At the r²SCAN level, IrBeP (space group P2_13) shows a net magnetization of 0.00 μB per atom.

According to r2SCAN+rVV10, KOCN (space group Ima2) has a net magnetization of 0.00 μB per atom.

At the vdW-DF-cx level, SrPb2Cl6 (space group P31m) shows a net magnetization of 0.00 μB per atom.

According to r2SCAN+rVV10, Ca2InN (space group Cmcm) has a net magnetization of 0.00 μB per atom.

According to r²SCAN, LuTiNbO6 (space group R3) has a net magnetization of 0.00 μB per atom.

At the PBEsol level, NaLuHg2O4 (space group C2/m) shows a net magnetization of 0.00 μB per atom.

According to r2SCAN+rVV10, CaBe2Cl6 (space group Cm) has a net magnetization of 0.00 μB per atom.

According to r2SCAN+rVV10, Sr3Sn3Bi (space group Cmcm) has a net magnetization of 0.00 μB per atom.

At the PBE level, Ba2Ga3SnH3 (space group P3m1) shows a net magnetization of 0.00 μB per atom.

At the r²SCAN level, LiMoN2 (space group P63/mmc) (remark: the magnetic order is undecided) shows a net magnetization of 0.00 μB per atom.

At the r2SCAN+rVV10 level, Cs2Ga2I3Br3 (space group R3m) shows a net magnetization of 0.00 μB per atom.

At the r²SCAN level, Y3Ir3SiP2 (space group P-62m) shows a net magnetization of 0.00 μB per atom.

According to r2SCAN+rVV10, K2PbMgI6 (space group P312) has a net magnetization of 0.00 μB per atom.

According to r2SCAN+rVV10, Ra2ZrSe4 (space group Pbam) has a net magnetization of 0.00 μB per atom.

At the r2SCAN+rVV10 level, MgCd2P2 (space group P-3m1) shows a net magnetization of 0.00 μB per atom.

At the r²SCAN level, marcasite-type RuAs2 (space group Pnnm) shows a net magnetization of 0.00 μB per atom.